Formula & Symmetry & System & Functional & Result \\
\hline
Al$_3$VO$_6$ & R-3 & (11-26) slab & r2SCAN+U & surface energy γ 1.84 J m⁻² \\
Sr$_2$La$_2$Mg$_2$TaSbO$_{12}$ & P1 & (-112) slab & r²SCAN & surface energy γ 1.49 J m⁻² \\
Zr$_2$SiO$_6$ & I4$_1$/a & - & r²SCAN & V/N 10.4 Å³/atom \\
Sr$_6$Ni$_3$O$_{11}$ & Immm & - & r²SCAN & V/N 13.3 Å³/atom \\